Computed values

compound	symmetry	method	computed energy gap [eV]
NbAl5	P6_322	r²SCAN	0.00
TeSnO4	Cmmm	PBE0@PBE	2.11